First-principles data

We ran HISS+SOC on BaSrNi2O6 (space group P-6m2) and found that its highest phonon frequency at q = 0 for the cell used in the calculation is 712.2 1/cm.

When Ag2AlGaS2Te2 (space group C2, #5) is calculated with PBEsol, the highest phonon frequency at q = 0 for the cell used in the calculation is 406.4 1/cm and the mixing enthalpy with respect to I212121 AgGaSTe and I212121 AgAlSTe is 0.612 meV atom⁻¹.

We ran PBEsol on antifluorite lithium oxide and found that its highest phonon frequency at q = 0 for the cell used in the calculation is 728.6 1/cm.

We ran EAM (force field) on Mo2W2PdPt7 (space group Pmm2) and found that its highest phonon frequency at q = 0 for the cell used in the calculation is 185.9 1/cm and its mixing enthalpy with respect to Pmmn MoWPt4 and Pmmn MoWPd4 is 1.868 meV atom⁻¹.

We ran SevenNet-0 (machine-learned potential) on GdMnSb2O8 (space group P2, #3) and found that its highest phonon frequency at q = 0 for the cell used in the calculation is 655.6 1/cm.

When HfTiPt3 (space group Cmcm) is calculated with MACE-MPA-0 (machine-learned potential), the highest phonon frequency at q = 0 for the cell used in the calculation is 207.6 1/cm and the mixing enthalpy with respect to I4/mmm Hf2Pt3 and I4/mmm Ti2Pt3 is 2.828 meV atom⁻¹.

We ran MACE-MPA-0 (machine-learned potential) on La2Ru2Ir2As3P (space group C2, #5) (remark: doubtful: it relaxed to a cell whose proportions differ from the given one's by over 8%) and found that its highest phonon frequency at q = 0 for the cell used in the calculation is 336.3 1/cm and its mixing enthalpy with respect to I-4m2 LaRuIrAs2 and I-4m2 LaRuIrP2 is -16.21 meV atom⁻¹.

We ran rev-vdW-DF2 on GaBN2 (space group Amm2) and found that its highest phonon frequency at q = 0 for the cell used in the calculation is 1353 1/cm.

When NaAgBaFeV2O8 (space group P3m1, #156) is calculated with MACE-MPA-0 (machine-learned potential), the highest phonon frequency at q = 0 for the cell used in the calculation is 873.0 1/cm.

We ran r2SCAN on Hf2TaNbCr2N6 (space group C2, #5) (remark: doubtful) and found that its highest phonon frequency at q = 0 for the cell used in the calculation is 663.8 1/cm and its mixing enthalpy with respect to C2/m HfNbCrN3 and C2/m HfTaCrN3 is -4.539 meV atom⁻¹.

When Cd4Sn4Se5STe2 (space group I4mm, #107) is calculated with SevenNet-l3i5 (machine-learned potential), the highest phonon frequency at q = 0 for the cell used in the calculation is 197.7 1/cm and the mixing enthalpy with respect to P4mm Cd2Sn2Se3Te and P4mm Cd2Sn2S3Te is 0.787 meV atom⁻¹.

When LaAlS3 (space group R-3c, #167) is calculated with PET-MAD-S 1.6 (machine-learned potential), the highest phonon frequency at q = 0 for the cell used in the calculation is 395.7 1/cm.

When TiGe2O6 (space group C222) is calculated with PBEsol, the highest phonon frequency at q = 0 for the cell used in the calculation is 995.3 1/cm.

When CaMgFe6O10 (space group Amm2, #38) is calculated with PET-OMat-S (machine-learned potential), the highest phonon frequency at q = 0 for the cell used in the calculation is 643.1 1/cm.

We ran SevenNet-0 (machine-learned potential) on K4AgAu3C8 (space group Fmmm, #69) and found that its highest phonon frequency at q = 0 for the cell used in the calculation is 2008 1/cm and its mixing enthalpy with respect to P42/mmc KAgC2 and P42/mmc KAuC2 is -1.157 meV atom⁻¹.

When Mg2SSe (space group Pmn21) is calculated with PBEsol, the highest phonon frequency at q = 0 for the cell used in the calculation is 341.4 1/cm.